When Sc replacing Cr (ScCr) in CrMgO3 (space group R-3) (1/8 substitution) is calculated with r2SCAN, the substitution energy E_sub is -3.01 eV.
When Ni3Pt3Fe (space group Cm) is calculated with r2SCAN, the net spin moment is 0.88 Bohr magnetons per atom.
When Cr substituting for W in a sheet of WMo2S6 (1 in 4) is calculated with PBEsol, the conduction band minimum below the vacuum level is 4.44 eV.
When the (10-10) facet of InAgNi2 (space group P-3m1) (14.6-Å-thick slab) is calculated with r2SCAN (remark: doubtful: the cells may differ in a second way, such as a distortion that only some of them made, so their differences needn't come from the stated change), the E_surf is 1.34 J/m².
We ran r2SCAN on Sn substituting for Cu in Au2CuAlTe4 (space group I-42m) (1 in 4) and found that its substitution energy E_sub is 0.01 eV.
When In4Cu3Ni5 (space group P3m1) is calculated with BEEF-vdW, the DOS within ~0.4 eV of E_F is 0.544 states/eV per atom.
When a neutral Zn interstitial in Hg3Zn3Se4Te2 (space group Cm) (36-atom cell) is calculated with LAK, the theoretical largest energy gap near the Fermi level is 0.348 eV and the theoretical ε(lowest unoccupied) − ε(highest occupied) is 0.348 eV.
When InCdPSe (space group R3m) is calculated with PBEsol, the K_0 is 59 GPa.
When the (001) facet of MoRb2O2S2 (space group C2/c) (12.7-Å-thick slab) is calculated with HSE06, the ionization potential is 6.30 eV.
When an atomically thin sheet of MoSSe (space group Pmma) (1 monolayer) is calculated with r2SCAN+rVV10, the ionization potential is 5.80 eV.
We ran SevenNet-l3i5 (machine-learned potential) on ordered Ba0.5Ca0.5AgZn (space group P-3m1) and found that its ΔE_f is -0.32 eV per atom.
When the (110) facet of CuHfSc (space group I4mm) (4.4-Å-thick slab) is calculated with r2SCAN, the E_vac − E_F is 3.46 eV.